Relaxed structures from a DFT study of Fe on Si's site at the Si core of the basal 30° Shockley partial in SiC (P63mc)

They can include metastable forms and reference structures, such as a clean host or a free molecule. Learned potentials proposed many of the starting structures, and made any amorphous part.

The defect in the dipole's cell (C448FeSi447, net moment 4 μB), relaxed in r2SCAN:
896
Lattice="19.1785 -20.1684 -0.681 18.2296 20.1684 0.7312 0 0 12.3107" pbc="T T T"
C 20.727 -0.306 0.019
Si 11.87 0.265 0.048
Si 17.151 0.312 0.035
Si 20.832 -2.194 0.142
C 15.4 -0.329 0.09
C 17.267 -17.957 0.189
Si 20.833 -17.333 0.193
C 20.885 -15.443 0.248
C 20.901 -5.352 0.247
Si 19.111 -4.726 0.232
C 19.062 -2.83 0.163
C 24.439 -2.808 0.187
Si 15.496 -2.218 0.196
Si 26.214 -2.159 0.193
C 15.55 -15.434 0.283
Si 19.112 -14.809 0.258
C 19.14 -12.914 0.29
C 24.501 -12.929 0.314
Si 15.585 -12.287 0.324
Si 20.925 -12.29 0.291
C 15.593 -10.403 0.325
C 20.932 -10.399 0.304
Si 17.37 -9.771 0.303
Si 22.714 -9.764 0.325
C 17.363 -7.878 0.286
C 22.707 -7.864 0.32
Si 15.584 -7.259 0.3
Si 20.921 -7.243 0.287
C 15.565 -5.374 0.274
Si 13.784 -4.755 0.313
Si 24.475 -4.701 0.282
C 13.745 -2.862 0.277
Si 10.251 -2.317 0.338
C 13.805 -12.902 0.363
C 10.257 -10.388 0.427
C 26.288 -10.408 0.385
Si 12.037 -9.772 0.376
C 12.034 -7.891 0.357
Si 10.254 -7.283 0.417
Si 26.285 -7.219 0.394
C 10.25 -5.412 0.422
C 26.283 -5.309 0.361
Si 28.071 -9.773 0.452
C 28.068 -7.862 0.477
Si 8.48 -4.783 0.496
Si 29.894 -4.706 0.542
C 8.487 -2.905 0.535
C 31.673 -5.353 0.595
C 29.936 -2.805 0.6
Si 4.997 -2.221 0.65
Si 8.667 0.248 0.592
C 3.218 -2.844 0.664
Si 31.748 -2.194 0.686
C 5.072 -0.327 0.748
C 31.87 -0.297 0.831
Si 3.323 0.312 0.776
Si 35.417 0.321 0.834
Si 30.14 0.357 0.893
C 3.423 2.202 0.872
Si 7.05 2.786 0.938
C 8.847 2.114 0.989
C 30.202 2.248 1.019
Si 33.738 2.846 0.958
C 7.09 4.683 0.996
Si 5.303 5.336 0.964
Si 7.112 7.857 1.041
Si 28.478 2.967 1.146
Si 10.699 5.295 1.123
Si 32.017 5.377 1.067
C 10.691 7.209 1.124
C 28.485 4.822 1.162
Si 26.705 5.425 1.24
C 26.708 7.302 1.232
Si 12.473 7.85 1.206
Si 28.486 7.908 1.172
C 12.465 9.751 1.216
Si 24.926 10.402 1.227
C 24.929 12.283 1.223
Si 12.473 12.92 1.247
C 24.991 2.343 1.299
C 12.499 4.683 1.259
C 23.173 4.771 1.322
Si 16.079 5.349 1.329
Si 21.401 5.382 1.343
C 16.053 7.246 1.284
C 21.381 7.273 1.31
Si 17.828 7.877 1.305
Si 23.152 7.901 1.284
C 17.818 9.766 1.292
C 23.149 9.781 1.265
Si 14.249 10.388 1.262
Si 19.596 10.401 1.292
C 14.253 12.29 1.281
C 19.603 12.294 1.299
Si 17.827 12.916 1.307
Si 23.158 12.911 1.269
C 17.851 14.806 1.338
C 23.173 14.794 1.3
Si 16.08 15.438 1.337
Si 21.409 15.432 1.336
Fe 25.244 0.355 1.444
C 14.343 2.189 1.424
C 19.71 2.218 1.43
Si 12.526 2.785 1.355
Si 17.922 2.838 1.429
Si 23.226 2.88 1.369
C 17.867 4.727 1.36
C 16.129 17.334 1.397
Si 17.92 17.964 1.415
C 23.364 -0.301 1.536
Si 19.82 0.322 1.539
C 17.998 19.859 1.493
C 18.068 -0.32 1.578
Si 14.456 0.298 1.602
C 19.928 -17.959 1.718
Si 18.164 -17.329 1.736
C 16.399 -2.845 1.734
C 21.748 -2.818 1.701
Si 18.158 -2.208 1.689
Si 23.535 -2.169 1.699
C 12.665 -0.351 1.696
C 18.213 -15.44 1.791
Si 16.445 -14.804 1.822
Si 21.791 -14.816 1.796
C 21.818 -12.917 1.828
Si 18.252 -12.289 1.834
C 18.26 -10.402 1.84
Si 20.039 -9.768 1.839
C 14.696 -7.88 1.848
C 20.032 -7.872 1.827
Si 18.25 -7.251 1.818
C 18.229 -5.363 1.783
C 23.586 -5.339 1.824
Si 16.445 -4.738 1.794
Si 21.79 -4.714 1.779
C 27.199 -2.733 1.827
Si 12.831 -2.233 1.809
C 16.47 -12.912 1.853
Si 12.923 -12.274 1.913
Si 23.606 -12.296 1.851
C 12.928 -10.397 1.906
C 23.61 -10.399 1.87
Si 14.703 -9.77 1.867
Si 25.394 -9.764 1.915
C 25.389 -7.854 1.922
Si 12.915 -7.264 1.884
Si 23.599 -7.233 1.864
C 12.896 -5.378 1.868
Si 11.115 -4.757 1.944
Si 27.189 -4.665 1.908
Si 9.364 -9.772 1.974
C 9.363 -7.896 1.962
Si 7.589 -7.274 2.022
Si 28.966 -7.23 2.034
C 7.598 -5.399 2.045
C 11.069 -2.831 1.951
C 28.975 -5.324 2.05
Si 5.838 -4.748 2.105
Si 7.665 -2.258 2.117
Si 29.03 -2.167 2.13
Si 32.579 -4.724 2.157
C 5.875 -2.855 2.163
C 32.627 -2.825 2.223
Si 2.346 -2.208 2.214
C 7.826 -0.367 2.195
Si 34.427 -2.202 2.263
C 2.416 -0.313 2.292
Si 0.664 0.319 2.314
Si 6.024 0.287 2.277
C 29.21 -0.277 2.394
C 34.513 -0.306 2.361
Si 32.755 0.331 2.394
C 6.124 2.174 2.444
Si 4.343 2.819 2.429
Si 27.549 0.55 2.461
C 32.841 2.22 2.491
C 4.393 4.712 2.487
Si 9.782 2.726 2.62
Si 31.091 2.865 2.562
C 9.792 4.644 2.626
C 31.123 4.752 2.612
Si 8.001 5.307 2.559
C 8.008 7.219 2.585
C 27.606 2.37 2.705
Si 29.367 5.42 2.693
C 29.375 7.296 2.702
Si 9.793 7.846 2.653
C 9.788 9.751 2.68
Si 11.57 10.389 2.746
Si 25.832 2.93 2.822
C 25.827 4.807 2.804
Si 13.397 5.328 2.8
Si 24.05 5.404 2.845
C 13.376 7.229 2.761
C 24.042 7.289 2.822
Si 15.155 7.865 2.811
Si 20.492 7.888 2.847
Si 25.817 7.908 2.778
C 15.144 9.759 2.807
C 20.485 9.774 2.83
C 25.815 9.781 2.758
Si 16.926 10.395 2.829
Si 22.262 10.405 2.809
C 11.57 12.297 2.772
C 16.931 12.292 2.842
C 22.267 12.293 2.811
Si 15.152 12.915 2.83
Si 20.495 12.916 2.839
C 11.608 2.135 2.897
C 22.36 2.236 2.93
C 15.192 4.713 2.869
C 20.527 4.74 2.895
Si 18.746 5.362 2.891
C 18.721 7.257 2.851
C 15.176 14.808 2.86
C 20.516 14.803 2.869
Si 18.748 15.436 2.886
C 18.793 17.33 2.944
Si 22.473 0.341 3.046
C 17.04 2.207 2.977
Si 15.242 2.824 2.951
Si 20.581 2.849 2.954
C 15.408 -0.334 3.133
C 20.713 -0.307 3.097
Si 17.156 0.311 3.091
C 19.058 -2.831 3.242
Si 20.826 -2.195 3.216
C 26.128 -0.315 3.18
C 17.266 -17.957 3.265
Si 20.834 -17.333 3.269
C 20.886 -15.443 3.325
Si 19.112 -14.809 3.335
C 15.566 -5.375 3.347
C 20.9 -5.354 3.324
Si 19.11 -4.727 3.31
C 13.746 -2.866 3.334
C 24.458 -2.798 3.277
Si 15.496 -2.222 3.26
Si 26.257 -2.157 3.333
Si 11.794 0.255 3.296
C 15.55 -15.434 3.36
C 13.806 -12.902 3.44
C 19.14 -12.914 3.367
C 24.499 -12.926 3.392
Si 15.585 -12.287 3.4
Si 20.925 -12.291 3.368
C 15.593 -10.403 3.4
C 20.932 -10.4 3.381
Si 17.37 -9.771 3.379
Si 22.714 -9.766 3.403
C 12.034 -7.891 3.434
C 17.364 -7.879 3.362
C 22.707 -7.865 3.398
Si 15.585 -7.26 3.377
Si 20.92 -7.244 3.364
C 26.285 -5.309 3.442
Si 13.786 -4.757 3.385
Si 24.481 -4.696 3.362
C 10.257 -10.386 3.505
C 26.288 -10.408 3.463
Si 12.037 -9.772 3.452
Si 28.071 -9.773 3.529
Si 10.254 -7.285 3.486
Si 26.286 -7.218 3.472
C 10.249 -5.414 3.492
C 28.068 -7.861 3.555
Si 8.477 -4.789 3.585
Si 29.889 -4.701 3.623
C 8.475 -2.916 3.646
Si 10.23 -2.316 3.598
C 31.669 -5.35 3.673
C 3.219 -2.843 3.736
C 29.924 -2.796 3.684
Si 4.999 -2.221 3.719
Si 31.738 -2.189 3.767
C 5.081 -0.326 3.791
Si 3.327 0.312 3.833
Si 8.594 0.262 3.841
C 31.831 -0.292 3.914
Si 35.417 0.321 3.911
C 3.426 2.201 3.947
Si 30.072 0.361 3.986
Si 7.036 2.802 4.023
Si 33.737 2.847 4.034
Si 5.299 5.341 4.042
C 8.812 2.138 4.086
C 30.194 2.244 4.101
C 7.082 4.694 4.075
Si 32.017 5.376 4.144
Si 7.111 7.857 4.119
C 10.219 -0.506 4.16
Si 28.466 2.935 4.229
C 28.482 4.807 4.244
Si 10.701 5.295 4.197
C 10.691 7.209 4.201
C 12.504 4.687 4.33
Si 26.709 5.424 4.321
C 26.71 7.302 4.311
Si 12.474 7.85 4.284
Si 28.486 7.91 4.25
C 12.465 9.751 4.294
C 23.149 9.781 4.343
Si 14.249 10.389 4.339
Si 24.926 10.403 4.304
C 24.929 12.285 4.299
Si 12.471 12.921 4.325
Si 23.158 12.911 4.345
C 24.994 2.259 4.393
Si 12.539 2.795 4.426
Si 23.223 2.868 4.448
C 17.865 4.726 4.438
C 23.181 4.758 4.401
Si 16.077 5.348 4.407
Si 21.404 5.376 4.42
C 16.052 7.245 4.362
C 21.383 7.268 4.387
Si 17.828 7.877 4.383
Si 23.153 7.901 4.362
C 17.818 9.766 4.37
Si 19.596 10.401 4.37
C 14.252 12.291 4.359
C 19.603 12.294 4.377
Si 17.827 12.916 4.386
C 17.851 14.806 4.416
C 23.174 14.794 4.373
Si 16.08 15.438 4.414
Si 21.409 15.433 4.411
Si 25.101 0.362 4.536
C 14.359 2.191 4.496
C 19.706 2.217 4.509
Si 17.918 2.835 4.507
C 16.129 17.334 4.474
Si 17.92 17.964 4.492
C 23.359 -0.292 4.604
Si 19.804 0.321 4.617
C 17.998 19.859 4.571
C 18.047 -0.319 4.657
Si 14.54 0.297 4.664
C 19.931 -17.961 4.795
Si 18.165 -17.33 4.813
C 16.387 -2.842 4.812
C 21.737 -2.822 4.776
Si 18.149 -2.208 4.766
Si 23.509 -2.178 4.77
C 12.85 -0.366 4.752
C 18.214 -15.44 4.869
Si 16.445 -14.805 4.899
Si 21.788 -14.812 4.875
C 16.47 -12.912 4.931
C 21.816 -12.915 4.906
Si 18.251 -12.289 4.911
Si 23.606 -12.296 4.929
C 18.259 -10.402 4.918
C 23.61 -10.399 4.948
Si 14.708 -9.776 4.944
Si 20.039 -9.768 4.917
C 14.707 -7.892 4.925
C 20.031 -7.872 4.904
Si 18.248 -7.251 4.896
Si 23.599 -7.234 4.94
C 12.93 -5.417 4.945
C 18.225 -5.363 4.86
C 23.584 -5.34 4.899
Si 16.44 -4.736 4.872
Si 21.786 -4.717 4.856
C 27.204 -2.766 4.928
Si 12.877 -2.26 4.882
Si 12.924 -12.272 4.99
C 12.929 -10.395 4.984
Si 25.394 -9.764 4.993
C 9.365 -7.888 5.04
C 25.389 -7.853 5
Si 12.932 -7.285 4.961
Si 11.156 -4.836 5.018
Si 27.191 -4.677 4.997
C 11.169 -3.007 5.021
Si 9.366 -9.768 5.053
Si 7.588 -7.276 5.101
Si 28.967 -7.232 5.112
C 7.59 -5.403 5.125
C 28.977 -5.329 5.13
Si 5.829 -4.755 5.183
Si 32.58 -4.724 5.234
C 5.843 -2.868 5.242
Si 7.602 -2.251 5.199
Si 29.016 -2.157 5.224
C 32.63 -2.826 5.296
Si 2.353 -2.208 5.292
Si 34.428 -2.201 5.338
C 7.614 -0.357 5.295
C 2.434 -0.313 5.368
C 34.514 -0.306 5.432
Si 0.671 0.318 5.39
Si 5.928 0.303 5.368
C 29.149 -0.266 5.502
Si 32.758 0.332 5.46
C 6.1 2.188 5.524
Si 4.332 2.831 5.509
C 32.842 2.221 5.566
Si 31.091 2.865 5.635
C 4.387 4.719 5.565
Si 8.003 5.308 5.636
Si 9.801 2.739 5.688
C 9.797 4.651 5.702
C 31.124 4.752 5.688
C 8.008 7.219 5.663
Si 9.794 7.846 5.731
C 27.585 2.373 5.776
Si 29.37 5.423 5.762
C 13.375 7.227 5.84
C 29.377 7.299 5.777
C 9.788 9.751 5.758
C 25.816 9.784 5.836
Si 11.571 10.389 5.823
C 11.571 12.296 5.85
C 10.245 -0.515 5.9
Si 25.831 2.931 5.898
C 15.19 4.712 5.949
C 25.82 4.802 5.878
Si 13.394 5.324 5.881
Si 24.049 5.404 5.923
C 18.722 7.257 5.928
C 24.042 7.289 5.899
Si 15.154 7.864 5.889
Si 20.494 7.887 5.924
Si 25.817 7.91 5.854
C 15.144 9.758 5.884
C 20.486 9.773 5.907
Si 16.925 10.394 5.906
Si 22.262 10.406 5.887
C 16.931 12.291 5.919
C 22.268 12.295 5.888
Si 15.152 12.914 5.907
Si 20.495 12.917 5.916
C 15.177 14.807 5.937
C 20.517 14.804 5.947
C 11.639 2.154 5.957
C 22.359 2.231 6.01
Si 15.238 2.822 6.032
Si 20.579 2.848 6.032
C 20.528 4.738 5.972
Si 18.747 5.362 5.968
Si 18.749 15.437 5.964
C 18.796 17.332 6.021
C 25.94 -0.291 6.083
Si 22.453 0.335 6.122
Si 27.578 0.552 6.136
C 17.037 2.206 6.059
C 15.399 -0.33 6.244
C 20.706 -0.311 6.172
Si 11.871 0.265 6.203
Si 17.15 0.312 6.189
C 17.265 -17.957 6.342
Si 20.833 -17.333 6.349
C 19.054 -2.834 6.317
Si 20.82 -2.199 6.293
C 15.55 -15.435 6.437
C 20.885 -15.443 6.403
Si 19.112 -14.809 6.413
C 19.14 -12.914 6.445
Si 20.925 -12.29 6.447
C 17.363 -7.879 6.441
Si 20.92 -7.245 6.442
C 15.565 -5.375 6.428
C 20.899 -5.354 6.401
Si 19.108 -4.728 6.387
Si 24.473 -4.702 6.44
C 13.745 -2.862 6.432
C 24.432 -2.806 6.351
Si 15.495 -2.218 6.35
Si 26.208 -2.144 6.37
C 13.805 -12.903 6.518
C 24.501 -12.929 6.47
Si 15.584 -12.287 6.479
C 15.593 -10.403 6.48
C 20.932 -10.399 6.459
C 26.288 -10.408 6.541
Si 12.037 -9.772 6.531
Si 17.37 -9.771 6.458
Si 22.714 -9.765 6.48
C 12.034 -7.891 6.512
C 22.707 -7.864 6.476
Si 15.584 -7.259 6.455
C 26.28 -5.313 6.523
Si 13.784 -4.755 6.468
Si 10.251 -2.317 6.493
C 10.258 -10.388 6.582
Si 28.071 -9.773 6.607
C 28.068 -7.861 6.633
Si 10.254 -7.283 6.573
Si 26.284 -7.22 6.552
C 10.251 -5.412 6.577
Si 8.48 -4.783 6.651
Si 29.895 -4.703 6.699
C 8.487 -2.905 6.691
Si 8.667 0.248 6.747
C 31.673 -5.352 6.75
C 3.218 -2.843 6.82
C 29.939 -2.804 6.757
Si 4.997 -2.221 6.805
Si 31.75 -2.193 6.841
C 5.071 -0.327 6.903
Si 3.323 0.312 6.931
C 31.872 -0.297 6.985
Si 35.414 0.321 6.986
C 3.423 2.202 7.027
Si 30.133 0.343 7.056
C 8.848 2.114 7.145
Si 7.05 2.786 7.093
Si 33.736 2.845 7.111
Si 5.303 5.336 7.119
C 30.198 2.242 7.175
C 7.09 4.683 7.151
Si 32.016 5.376 7.221
Si 7.112 7.857 7.196
Si 28.476 2.972 7.294
C 28.489 4.828 7.317
Si 10.699 5.295 7.278
C 10.691 7.209 7.28
Si 28.487 7.907 7.327
C 12.498 4.682 7.415
Si 26.708 5.424 7.394
C 16.053 7.246 7.439
C 26.708 7.301 7.386
Si 12.473 7.851 7.362
Si 23.153 7.9 7.44
C 12.465 9.751 7.372
C 17.818 9.766 7.448
C 23.149 9.78 7.421
Si 14.249 10.388 7.417
Si 19.596 10.401 7.447
Si 24.926 10.403 7.383
C 14.253 12.29 7.437
C 24.928 12.284 7.378
Si 12.473 12.92 7.403
Si 23.158 12.911 7.425
C 24.996 2.255 7.472
Si 12.526 2.785 7.511
Si 23.222 2.867 7.529
C 17.866 4.727 7.515
C 23.182 4.756 7.478
Si 16.078 5.349 7.484
Si 21.404 5.375 7.499
C 21.384 7.267 7.465
Si 17.828 7.877 7.46
C 19.603 12.294 7.454
Si 17.827 12.916 7.463
C 17.851 14.806 7.493
C 23.173 14.794 7.455
Si 16.079 15.438 7.491
Si 21.409 15.432 7.491
Si 25.065 0.352 7.603
C 14.343 2.189 7.58
C 19.707 2.217 7.586
Si 17.92 2.837 7.585
C 16.128 17.335 7.551
Si 17.919 17.964 7.569
C 17.996 19.859 7.646
C 18.061 -0.321 7.734
C 23.337 -0.297 7.69
Si 19.808 0.321 7.695
Si 18.154 -2.21 7.845
Si 14.456 0.298 7.758
C 19.928 -17.96 7.873
Si 18.164 -17.329 7.891
C 18.213 -15.44 7.946
C 18.228 -5.364 7.938
Si 16.444 -4.738 7.95
Si 21.783 -4.719 7.935
C 16.397 -2.846 7.89
C 21.731 -2.824 7.856
Si 23.501 -2.182 7.852
C 12.666 -0.351 7.851
Si 16.445 -14.805 7.976
Si 21.791 -14.816 7.952
C 16.47 -12.913 8.009
C 21.818 -12.918 7.983
Si 18.251 -12.29 7.989
Si 23.606 -12.296 8.006
C 18.26 -10.402 7.995
C 23.609 -10.4 8.025
Si 14.703 -9.77 8.022
Si 20.039 -9.768 7.995
C 14.696 -7.88 8.003
C 20.032 -7.872 7.982
Si 12.915 -7.264 8.039
Si 18.249 -7.252 7.974
Si 23.598 -7.234 8.02
C 12.896 -5.378 8.023
C 23.582 -5.338 7.98
C 27.207 -2.729 7.981
Si 12.831 -2.234 7.964
Si 12.924 -12.273 8.068
C 12.928 -10.396 8.061
Si 9.365 -9.772 8.13
Si 25.393 -9.766 8.071
C 9.363 -7.896 8.117
C 25.387 -7.856 8.078
Si 11.115 -4.757 8.1
Si 27.19 -4.662 8.065
C 11.069 -2.831 8.107
Si 7.589 -7.274 8.177
Si 28.966 -7.229 8.19
C 7.598 -5.399 8.2
C 28.976 -5.323 8.207
Si 5.838 -4.748 8.26
Si 32.581 -4.724 8.313
C 5.875 -2.855 8.318
Si 7.665 -2.258 8.272
Si 29.048 -2.165 8.298
C 32.631 -2.826 8.378
Si 2.345 -2.208 8.369
Si 34.429 -2.202 8.418
C 7.825 -0.367 8.351
C 2.416 -0.313 8.447
Si 6.024 0.287 8.432
C 34.516 -0.306 8.516
Si 0.663 0.319 8.468
Si 32.759 0.329 8.549
Si 27.631 0.551 8.498
C 29.27 -0.296 8.605
C 6.124 2.174 8.599
C 32.842 2.219 8.646
Si 4.342 2.819 8.584
C 4.393 4.712 8.642
Si 31.091 2.863 8.714
Si 8.001 5.307 8.715
C 8.008 7.219 8.74
Si 9.782 2.726 8.775
C 9.792 4.644 8.781
C 31.124 4.751 8.766
Si 29.369 5.42 8.847
Si 9.793 7.846 8.809
C 9.788 9.751 8.835
C 27.619 2.371 8.86
C 13.376 7.229 8.916
C 29.376 7.297 8.858
Si 25.817 7.908 8.931
C 25.815 9.782 8.913
Si 11.57 10.389 8.901
C 11.57 12.297 8.927
Si 25.849 2.923 8.978
C 15.192 4.713 9.024
C 25.828 4.796 8.951
Si 13.397 5.328 8.956
Si 18.746 5.362 9.047
Si 24.054 5.401 9
C 18.721 7.257 9.006
C 24.043 7.286 8.976
Si 15.155 7.865 8.966
Si 20.494 7.886 9.002
C 15.144 9.758 8.962
C 20.486 9.773 8.985
Si 16.926 10.394 8.984
Si 22.262 10.405 8.965
C 16.932 12.292 8.997
C 22.267 12.293 8.966
Si 15.153 12.914 8.985
Si 20.495 12.916 8.994
C 15.178 14.807 9.016
C 20.515 14.803 9.024
Si 18.748 15.436 9.041
C 26.052 -0.247 9.131
C 11.608 2.135 9.053
C 17.04 2.206 9.133
C 22.357 2.232 9.088
Si 15.242 2.823 9.107
Si 20.578 2.849 9.111
C 20.528 4.738 9.05
C 18.792 17.331 9.098
Si 17.155 0.311 9.249
Si 22.445 0.337 9.209
C 15.408 -0.334 9.29
C 20.701 -0.311 9.254
C 17.267 -17.957 9.421
Si 20.834 -17.334 9.424
C 19.053 -2.833 9.398
C 24.452 -2.789 9.423
Si 15.496 -2.222 9.416
Si 20.818 -2.199 9.375
Si 26.237 -2.119 9.443
C 15.551 -15.434 9.515
C 20.886 -15.443 9.48
Si 19.112 -14.81 9.49
C 19.14 -12.914 9.523
C 24.499 -12.926 9.547
Si 20.925 -12.291 9.524
C 20.932 -10.4 9.536
Si 17.37 -9.771 9.535
C 17.364 -7.879 9.518
Si 15.585 -7.26 9.533
Si 20.919 -7.245 9.52
C 15.566 -5.375 9.504
C 20.898 -5.354 9.481
Si 13.786 -4.757 9.541
Si 19.107 -4.728 9.467
Si 24.481 -4.693 9.516
C 13.746 -2.866 9.49
Si 11.794 0.254 9.452
C 13.806 -12.902 9.595
Si 15.585 -12.287 9.555
C 15.593 -10.403 9.555
C 26.288 -10.408 9.619
Si 12.038 -9.772 9.607
Si 22.714 -9.766 9.558
C 12.035 -7.891 9.589
C 22.706 -7.866 9.553
Si 10.254 -7.285 9.641
Si 26.285 -7.219 9.625
C 10.249 -5.414 9.648
C 26.283 -5.31 9.592
C 10.258 -10.386 9.66
Si 28.071 -9.773 9.684
C 28.068 -7.861 9.71
Si 8.477 -4.789 9.74
C 31.673 -5.353 9.828
Si 29.894 -4.707 9.78
C 8.475 -2.916 9.801
C 29.938 -2.807 9.845
Si 10.23 -2.316 9.754
C 3.218 -2.843 9.891
Si 4.998 -2.221 9.874
Si 31.748 -2.19 9.925
C 5.08 -0.326 9.946
Si 3.326 0.312 9.988
Si 8.594 0.262 9.996
C 31.859 -0.295 10.082
Si 35.419 0.321 10.067
Si 30.107 0.354 10.146
C 3.425 2.201 10.102
C 8.812 2.138 10.241
Si 7.036 2.801 10.178
Si 33.738 2.846 10.189
C 7.082 4.693 10.23
Si 5.299 5.341 10.198
C 10.219 -0.506 10.316
C 30.206 2.241 10.26
Si 32.017 5.377 10.299
Si 7.111 7.857 10.274
Si 28.479 2.933 10.378
C 28.486 4.804 10.399
Si 10.701 5.295 10.352
C 10.691 7.209 10.356
Si 12.474 7.85 10.439
Si 28.487 7.91 10.405
C 12.466 9.751 10.449
C 25.001 2.267 10.539
C 12.504 4.687 10.486
Si 26.712 5.425 10.469
C 16.052 7.245 10.517
C 21.384 7.268 10.543
C 26.711 7.302 10.462
Si 17.828 7.876 10.538
Si 23.154 7.9 10.517
C 17.818 9.766 10.525
C 23.149 9.78 10.498
Si 14.249 10.388 10.494
Si 19.596 10.401 10.525
Si 24.926 10.403 10.46
C 14.254 12.289 10.514
C 19.603 12.294 10.532
C 24.929 12.285 10.455
Si 12.473 12.919 10.48
Si 17.827 12.915 10.541
Si 23.158 12.911 10.5
C 23.174 14.794 10.528
Si 25.106 0.375 10.633
Si 12.539 2.795 10.582
Si 23.225 2.87 10.604
C 17.865 4.726 10.593
C 23.183 4.758 10.554
Si 16.077 5.348 10.562
Si 21.405 5.376 10.576
C 17.852 14.805 10.571
Si 16.08 15.438 10.57
Si 21.409 15.433 10.566
C 16.13 17.334 10.63
Si 17.92 17.964 10.648
C 23.367 -0.287 10.745
C 14.359 2.191 10.652
C 19.706 2.217 10.665
Si 17.918 2.835 10.663
C 17.999 19.859 10.727
C 18.049 -0.319 10.817
Si 14.54 0.297 10.821
Si 19.807 0.322 10.779
C 21.74 -2.819 10.93
Si 18.15 -2.207 10.925
Si 23.512 -2.173 10.924
C 12.85 -0.366 10.908
C 19.931 -17.961 10.951
Si 18.165 -17.33 10.969
C 18.214 -15.44 11.024
Si 21.788 -14.812 11.03
C 18.225 -5.363 11.017
Si 16.44 -4.736 11.029
Si 21.787 -4.716 11.011
C 16.388 -2.841 10.969
Si 12.877 -2.26 11.038
Si 16.445 -14.805 11.055
C 16.47 -12.912 11.087
C 21.816 -12.915 11.061
Si 12.924 -12.273 11.145
Si 18.251 -12.289 11.067
Si 23.606 -12.296 11.085
C 12.929 -10.395 11.139
C 18.259 -10.402 11.073
C 23.61 -10.399 11.104
Si 14.708 -9.776 11.1
Si 20.039 -9.768 11.073
Si 25.394 -9.764 11.148
C 14.707 -7.893 11.081
C 20.031 -7.872 11.061
Si 12.932 -7.284 11.117
Si 18.248 -7.251 11.052
Si 23.599 -7.233 11.095
C 12.93 -5.417 11.101
C 23.585 -5.339 11.053
Si 27.193 -4.676 11.137
C 27.21 -2.76 11.05
Si 9.366 -9.768 11.208
C 9.366 -7.888 11.196
C 25.389 -7.853 11.155
Si 11.156 -4.836 11.174
C 11.169 -3.007 11.176
Si 7.588 -7.275 11.256
Si 28.967 -7.234 11.267
C 7.59 -5.403 11.281
C 28.978 -5.333 11.284
Si 5.828 -4.755 11.338
Si 32.582 -4.726 11.39
C 5.843 -2.868 11.397
Si 7.602 -2.25 11.354
Si 2.353 -2.208 11.447
Si 29.022 -2.164 11.372
C 32.634 -2.829 11.456
Si 34.431 -2.202 11.495
C 7.614 -0.357 11.451
C 2.435 -0.313 11.524
Si 0.672 0.317 11.546
Si 5.928 0.303 11.523
C 34.523 -0.307 11.592
Si 32.771 0.331 11.621
C 29.167 -0.265 11.666
C 6.1 2.188 11.68
C 32.847 2.221 11.724
Si 4.332 2.831 11.664
C 4.387 4.719 11.72
Si 9.8 2.739 11.843
Si 31.098 2.868 11.79
C 31.126 4.754 11.844
Si 8.003 5.308 11.792
C 8.008 7.219 11.818
C 27.59 2.361 11.935
C 9.797 4.651 11.858
Si 29.37 5.422 11.918
C 29.376 7.297 11.933
Si 9.794 7.845 11.886
C 9.788 9.751 11.913
C 25.828 4.813 12.022
Si 13.395 5.324 12.037
C 13.375 7.227 11.995
Si 15.154 7.864 12.044
Si 25.818 7.908 12.008
C 15.144 9.758 12.04
C 25.817 9.783 11.991
Si 11.571 10.388 11.979
Si 22.262 10.406 12.042
C 11.572 12.295 12.005
C 22.268 12.295 12.044
C 10.245 -0.515 12.055
C 26.025 -0.349 12.06
C 11.639 2.154 12.112
Si 25.827 2.943 12.054
C 15.191 4.712 12.105
C 20.528 4.739 12.127
Si 18.747 5.362 12.123
Si 24.05 5.406 12.078
C 18.721 7.257 12.083
C 24.042 7.29 12.053
Si 20.493 7.888 12.079
C 20.486 9.774 12.062
Si 16.925 10.394 12.062
C 16.932 12.291 12.075
Si 15.153 12.914 12.063
Si 20.495 12.917 12.071
C 15.178 14.806 12.093
C 20.517 14.804 12.102
Si 18.749 15.437 12.119
Si 27.572 0.541 12.162
C 17.038 2.207 12.215
C 22.364 2.236 12.163
Si 15.238 2.822 12.188
Si 20.583 2.849 12.188
C 18.796 17.332 12.177
Si 22.493 0.344 12.286
